Calculated properties

Task: estimate the r²SCAN+rVV10 result for a single Re adatom on Cu(110) (remark: the adatom is metastable, as it's lower once it enters or rearranges the surface; functionals disagree on its spin).
Answer: nearest-neighbor Cu distance at the lowest-energy site 2.45 Å, zad − z_top(clean) at the lowest-energy site 1.17 Å, QTAIM (Bader) charge at the minimum-energy site 0.02 e and absolute value of the Hirshfeld-projected spin moment on the adatom, most stable site 2.94 Bohr magnetons